Within DFT-r2SCAN, VCrRu2 in P4/mmm is found to have a DOS within ~0.4 eV of E_F of 0.945 states/eV per atom, a near-E_F spin polarization of 68.08 %, a highest spin moment of any atom of 2.852 μ_B and a ΔE_mix vs. Pm-3m VRu and Pm-3m CrRu of -66.87 meV/atom.

Within r2SCAN+rVV10, dugganite-type Pb3Mn3P2TeO14 (remark: not the ground state) is found to have a highest spin moment of any atom of 4.232 μ_B.

Within DFT-HSE06, Hf substituting for La in SrLa2O4 in Fd-3m (1 in 8) is found to have a ΔE_sub of 0.8 eV.

The Se_S defect (site 2 of 3) in PtTa2S6 in No. 12 (1 of 18 replaced) was studied in vdW-DF-cx, where its DOS within ~0.4 eV of E_F equals 0.133 states/eV per atom.

Within DFT-PBEsol, a (100)-oriented surface of SrPtAuAl5 in No. 44 (6.2 Å thick film) is found to have a surface energy per unit area of 1.2 J/m^2.

Within DFT-PBEsol, Ni substituting for Fe in CoFe in P-6m2 (1 in 18) (remark: doubtful: it relaxed to a cell whose proportions differ from the given one's by over 8%) is found to have a ΔE_sub of -0.4 eV.

The V_Sr^0 defect in Sr2Pt3InGe4 in No. 115 (30-site supercell, all Δμ = 0 relative to the elemental phases) was studied in DFT-PBEsol, where its formation energy equals 3.8 eV.

Within PET-OMAD-S (machine-learned potential), the Hf_Ti^0 defect in Hf5ZrTi2N4 in No. 1 (36-site supercell, all Δμ = 0 relative to the elemental phases) is found to have a formation energy of 0.1 eV.

Ru2CuO6 in No. 136 was studied in DFT-r2SCAN, where its DOS within ~0.4 eV of E_F equals 0.571 states/eV per atom.

Sn5Si3Ge8 in Pm was studied in DFT-PBEsol, where its formation energy equals 0.1 eV/atom.

Within DFT-HSE06, a (110)-oriented surface of Pd2GeSi in No. 99 (9.6 Å thick film) is found to have a DOS within ~0.2 eV of E_F of 0.181 states/eV per atom.

Y5Sc3As4P4 in No. 12 was studied in DFT-HSE06, where its mean atomic volume equals 22 Å³ per atom.

Within optB86b-vdW, a sheet of Hf2TiSe6 in P-31m (1 layer) is found to have an ionisation energy of 5.5 eV.

Ru5Rh7 in No. 10 was studied in DFT-r2SCAN, where its DOS within ~0.4 eV of E_F equals 1.018 states/eV per atom.

Co2ZnSn4 in No. 166 was studied in MACE-MPA-0 (machine-learned potential), where its formation energy equals -0.1 eV/atom.

Within optB86b-vdW+U, the V_O^0 defect (site 4 of 8) in Ti3SiO8 in No. 6 (24-atom simulation cell) is found to have a cell spin magnetic moment of 2 μ_B and a highest spin moment of any atom of 0.816 μ_B.

A (010)-oriented surface of Al6PAs5 in No. 8 (12.0 Å thick film) was studied in DFT-HSE06, where its computed energy gap equals 1.7 eV.

SrHfP2 in R3m was studied in DFT-r2SCAN, where its length of lattice vector a equals 3.879 Å, its c lattice constant equals 21.17 Å, its volumetric mass density equals 5.925 g/cm3, its avg. NN distance r_NN equals 2.751 Å and its shortest interatomic distance equals 2.658 Å.

Within mBEEF, a (100)-oriented surface of SrMnIrP2 in No. 119 (7.9 Å thick film) is found to have a DOS within ~0.2 eV of E_F of 0.527 states/eV per atom, a near-E_F spin polarization of -20.96 % and a highest spin moment of any atom of 3.304 μ_B.

MgRh4Zn2Ge in P4/mmm was studied in HSE12s, where its DOS within ~0.4 eV of E_F equals 0.245 states/eV per atom.

The B_C defect (site 4 of 4) in Ta7NbC8 in No. 10 (1 of 16 replaced) was studied in PET-OMAD-S (machine-learned potential), where its ΔE_sub equals 0.1 eV.

Within LAK, the Xe_i^0 defect in MgIn2SnO6 in No. 146 (40-site supercell, all Δμ = 0 relative to the elemental phases) (remark: doubtful: it includes the strain energy of another functional's geometry) is found to have a formation energy of 11.4 eV.

Within rVV10, the Ni_Ta defect in TaS2 in No. 166 (1 of 8 replaced) is found to have a DOS within ~0.4 eV of E_F of 0.460 states/eV per atom, a near-E_F spin polarization of 0.87 %, a cell spin magnetic moment of 1.764 μ_B and a highest spin moment of any atom of 1.036 μ_B.

LaCu2GaGe in P4/nmm was studied in HISS, where its DOS within ~0.2 eV of E_F equals 0.319 states/eV per atom.